DFT results

At the HSE06+D3(BJ) level, a two-dimensional (2D) nanosheet of rhombohedral NiSeS [R3̄m] (layer number N = 1) shows a mean density of states in a window of roughly ±0.2 eV centred on E_F of 0.325 states/eV per atom.

At the DFT-HSE06 level, tetragonal CrBO₄(1 0 0) [I4̄] (film thickness 4.6 Å) shows an average nearest-neighbour interatomic distance of 1.491 Å, a slab thickness d between the centres of the outermost atoms of 2.254 Å and a separation of the closest pair of atoms of 1.422 Å.

According to SevenNet-l3i5+D3(BJ) (machine-learned potential), the (10-10) surface of CsMo3Te3 [P63/m] (8.7 Å film) has a surface energy of 0.25 J/m^2.

According to DFT-r2SCAN, orthorhombic Ti₆Co₂NiPd₃ [Cmmm] has a mean Ni–neighbor distance (12 nearest neighbors) of 2.650 Å.

At the DFT-r2SCAN level, tetragonal YTi₂Co₂ [I4/mmm] shows a lattice parameter a of 4.135 Å, a lattice constant c of 9.787 Å, a theoretical density of 6.004 g cm⁻³, an average nearest-neighbour interatomic distance of 2.503 Å and a separation of the closest pair of atoms of 2.235 Å.

At the HISS level, the (001) surface of CaAs2 [Pnma] (5.2 Å film) (remark: doubtful: it includes the strain energy of another functional's geometry) shows a surface energy of 0.68 J/m^2.

At the DFT-PBEsol level, monoclinic ordered Cd₀.₂Zn₀.₈S₀.₈Te₀.₂ [C2] shows a direction-averaged hole mass m_h (harmonic mean) of 0.460 m_e.

According to DFT-r2SCAN, the point defect Al_Ga in monoclinic Ga₂Si₂O₇ [P2₁/c] (1 in every 8 substituted) has a substitution energy E_sub of -3.02 eV.